1. neutral Be atom interacting with a neutral Re atom in vacuum, lowest electronic state found, head-on collision, by centre-of-mass energy: scalar-relativistic CCSD(T) (remark: not checked against measurements) distance of closest approach at 300 eV 0.581 Å, distance of closest approach at 1000 eV 0.3879 Å, distance of closest approach at 3000 eV 0.2481 Å
2. reaction Co(iPr-amd)2(g) + 3/2 Al(CH3)2Cl(g) → CoAl(s) + 1/2 AlCl3(g) + 17/6 CH3CHCH2(g) + 2 CH3CN(g) + 2 HCN(g) + 9/2 CH4(g), iPr-amd: N,N'-diisopropylacetamidinate: rev-vdW-DF2 (remark: this method missed its lab check, putting depositions too far uphill) reaction energy without zero-point or thermal corrections 3.06 eV, free energy change of the reaction at 200 °C, 1 bar of each gas -4.43 eV, free energy change of the reaction at 300 °C, 1 bar of each gas -5.83 eV, free energy change of the reaction at 400 °C, 1 bar of each gas -7.21 eV
3. GaN(10-10) with all Ga on-top sites singly occupied by NH2 and all N on-top sites by H, band of the rock of NH2 bonded to Ga (mixed with the wag of NH2 bonded to Ga; 6 modes per cell), 1.0 nm² cell: r2SCAN+rVV10 intensity-weighted band centre (harmonic) 847 cm^-1, harmonic frequency with H replaced by D 618 cm^-1
4. zinc blende AlN doped with 8.33% B on the cation sites, stress-free, one quasi-random Al44B4N48 cell: r2SCAN+rVV10 effective coordination number (ECN) of Al 4.0, average bond length of Al 1.884 Å, effective coordination number (ECN) of B 3.9, average bond length of B 1.662 Å, effective coordination number (ECN) of N 3.8, average bond length of N 1.853 Å
5. Pt (Fm-3m), cleavage on the (110) plane, with a stepped cut in a cell of 2.79 × 7.88 Å: PBEsol on rescaled r2SCAN geometries (remark: not checked against measurements) relaxed work of separation W_sep for the lowest-energy structure found with r2SCAN (both surfaces combined) 4.24 J/m^2
6. NiSi(010) (clean surface, Pnma indexing, b = shortest axis), W atom (bonded to 6 C) of intact adsorbed W(CO)6, coverage 0.89 per nm²: r2SCAN+rVV10 (remark: the thin slab distorts; the surface is metastable, as it has a lower form; a bond of the surface opens) smallest bond length d(W–C) 1.99 Å, distance from W to its farthest bonded C neighbor 2.36 Å, Δz above the uppermost heavy atom of the adsorbate-free surface 2.5 Å
7. non-crystalline In–Ga–Zn oxide with [In]:[Ga]:[Zn] = 1:3:2, O atom (neighbours Ga at 1.81 Å (which has 4 O), Ga at 1.84 Å (4 O), Zn at 1.97 Å (4 O); 2.55 Å from the defect) at interstitial H (charge 0; as H on metal; nearest metals Zn at 1.7 Å, Ga at 2.8 Å, Ga at 2.8 Å, Zn at 3.0 Å and Zn at 3.1 Å): r²SCAN (remark: a learned potential made the glass; the structure isn't a minimum in HSE06; this form is never the stable one in HSE06) A_iso(¹⁷O) -56.2 MHz, smallest-magnitude principal value of the ¹⁷O hyperfine tensor -47.0 MHz, oxygen-17 principal hyperfine parameter A of intermediate magnitude -47.1 MHz, principal ¹⁷O hyperfine coupling constant of largest magnitude -74.6 MHz
8. clean Cu(111) surface, Sb atom (bonded to 3 Cl, and to Cu of the surface) of intact adsorbed SbCl3, coverage 1.14 per nm²: r2SCAN+rVV10 (remark: at best metastable, as a reacted form is lower) smallest bond length d(Sb–Cl) 2.40 Å, distance from Sb to its farthest bonded Cl neighbor 2.45 Å, adsorbate–substrate bond distance d(Sb–Cu) 2.54 Å, Δz above the uppermost heavy atom of the adsorbate-free surface 2.4 Å
9. gas-phase reaction Zr(iPr)(OMe)3 → ZrH(OMe)3 + propene: ωB97M(2)//PBE0-D3(BJ) (remark: not checked against measurements) ΔH^‡(298 K), single step 136.3 kJ/mol
10. bare α-Al2O3(0001), ordered monolayer of the alcohol C18H38O (R-OH → RO* + H*, R = octadecyl, H* on a surface anion), 3.41 molecules per nm², 2 per cell: rev-vdW-DF2 number of tail bonds in the gauche conformation 2 per cell, average number of bonds anchoring the adsorbate to the surface 1 per molecule, mean d(O_mol–Al_surf) 1.73 Å
11. reaction Ir(acac)(CO)2* → Ir(acac)(CO)* + CO* on Si-terminated IrSi(011) (axes b < a < c), acac: acetylacetonate: optB88-vdW//rev-vdW-DF2 (remark: this method puts whole depositions too far uphill) reaction energy with each species adsorbed separately -0.87 eV
12. an N dangling bond (backed by two Si) with S in place of the N near the interface of Si4O5N2 on Si(001), 4.5 Å into the amorphous Si4O5N2 from interface 2: r²SCAN (remark: one site in one model; shallow levels aren't counted) most stable charge state over the full Si bandgap 0.00 e